1. AgCoBa2C (P4/mmm): PBEsol volume per atom 23.9 A^3/atom
2. AlAgCa2S4 (I-42m): PBEsol volume per atom 25.2 A^3/atom
3. Pb2Ge3C (Cm): LDA volume per atom 23.7 A^3/atom
4. SnLa3O (Pm-3m), biaxially strained by +0.8% in the (001) plane: LDA volume per atom 25.0 A^3/atom
5. MnCo (Pm-3m): r²SCAN+rVV10 volume per atom 11.4 A^3/atom
6. Sn2AgZnSr (I-4m2): PBEsol volume per atom 24.4 A^3/atom
7. Y3ScO6 (R-3), -1% uniaxial strain along [11-20]: r²SCAN volume per atom 14.1 A^3/atom
8. B3AlN2As2 (Cm): BLYP volume per atom 11.6 A^3/atom
9. OsThH6 (R-3m): PBEsol0 volume per atom 8.3 A^3/atom
10. Ga3AlN3Sb (P3m1): PET-OMat-S (machine-learned potential) volume per atom 15.2 A^3/atom
11. Cd2Cs2OSe2 (C2/m): HSE06 volume per atom 30.1 A^3/atom
12. Sn4STe3 (R-3m), +2% uniaxial strain parallel to [11-20]: r²SCAN volume per atom 30.3 A^3/atom